DFT results

## freestanding (-111)-oriented monoclinic HfO2 (P21/c) thin film with a thickness of 6 cation layers, clean surfaces, 2 Y substituting for Hf and 1 O vacancy per 44 Å² cell, dopants in the surface cation layer
r2SCAN+rVV10 results
remark: this method missed its lab check
segregation energy from the film's middle (negative if favorable): -1.236 eV per Y

## unsupported (001) nanosheet comprising 6 cationic layers of orthorhombic Pca21-Hf0.5Zr0.5O2, polar axis c, Hf and Zr in alternate planes, 1×2 cell, with 2 × (OH⁻ added on the positive face and H⁺ added on the negative face), doped with 1 Y for Hf and 1 interstitial H per 53 Å² cell, dopants in the outermost cation layer at the polarization's positive face
LDA on r2SCAN+rVV10 geometries results
remark: the same calculation in r2SCAN+rVV10 missed its lab check; includes a lasting rearrangement of the host
segregation energy from the film's middle (negative if favorable): -0.975 eV per Y

## a free-standing (10-10) film of 6 cation layers cut from wurtzite (P63mc) GaN, 2×1 cell, bare, doped with 1 Y for Ga per 33 Å² cell, dopants in the outermost cation layer
r2SCAN+rVV10 results
remark: this method missed its lab check
segregation energy from the film's middle (negative if favorable): -1.246 eV per Y

## isolated slab with 6 metal-atom layers built from bulk P42/nmc ZrO2 in the (101) orientation, indexed on a 3.6 × 3.6 × 5.2 Å cell, with 2 H2O taken up on each face, doped with 2 Y for Zr and 1 O vacancy per 45 Å² cell, dopants in the outermost cation layer
LDA on r2SCAN+rVV10 geometries results
remark: the same calculation in r2SCAN+rVV10 missed its lab check
segregation energy from the film's middle (negative if favorable): -0.601 eV per Y

## freestanding anatase-phase (I41/amd) TiO2 nanosheet with (101) faces and 6 cation layers, p(2×1), clean surfaces, 1 Y on Ti sites plus 1 H interstitial per 39 Å², dopants one cation layer below the surface
r2SCAN+rVV10 results
remark: this method missed its lab check
segregation energy from the film's middle (negative if favorable): -0.101 eV per Y